Calculated properties

Crystal; Case; Functional; Remark; Ground-state QTAIM charge of O [e]; Bader atomic charge q(O) in the core-hole final state, hole charge counted [e]
α-cristobalite SiO2(101) with 4.9 single silanols per nm²; "surface O atom (bonded to H and Si, and to Ga of the adsorbate; 0.1 Å above the adsorbate-free surface's top heavy atom) beside intact adsorbed Ga(NMe2)3, coverage 0.61 per nm²"; r2SCAN on r2SCAN+rVV10 geometries; at best metastable, as a reacted form is lower; -1.44; -0.88